Within DFT (r2SCAN), Ge_Sb at the Sb core of the 90° Shockley partial dislocation in GaSb in F-43m (Burgers vector 1/6⟨112⟩, line along ⟨110⟩, glide plane (111), core structure: glide set, with the double-period reconstruction, one defect per 17.3 Å of line) is found to have a distance from Ge to its nearest atom (at the core, charge -1) of 2.44 Å, a Löwdin charge of Ge (at the core, charge -1) of -0.06 e, a distance of its best site from the core's centre (charge -1) of 1.3 Å and an excess Voronoi volume of its best site in the clean core (charge -1) of 5.1 %.